YbBr3 (R-3): calculated and measured properties

### Density
| source | value | notes |
|---|---|---|
| r2SCAN+rVV10 | 5.25 g/cm³ | calculated |
| lab | 5.1 g/cm³ | FeCl3 type |
| lab | 5.117 g/cm³ | trigonal |

### Formation energy
| source | value | notes |
|---|---|---|
| r2SCAN+rVV10 | -1.869 eV/atom | calculated |
| lab | -775 kJ/mol, or -2.01 eV/atom | formation enthalpy, 298 K |